Task: estimate the r2SCAN+rVV10 result for copper magnesium tin telluride (Cu<sub>2</sub>MgSnTe<sub>4</sub>) [I-4].
Answer: E<sub>f</sub> -0.4 eV per atom

Q: What does r2SCAN and r2SCAN+rVV10 give for ordered Cd<sub>0.5</sub>Zn<sub>0.5</sub>Te [P3m1] (remark: signs depend on the cell's orientation)?
A: The Pockels tensor component r<sub>33</sub> is -5.74 pm/V, the Pockels tensor component r<sub>51</sub> is 1.97 pm/V, the Pockels tensor component r<sub>13</sub> is 1.96 pm/V and the Pockels tensor component r<sub>22</sub> is 0.10 pm/V.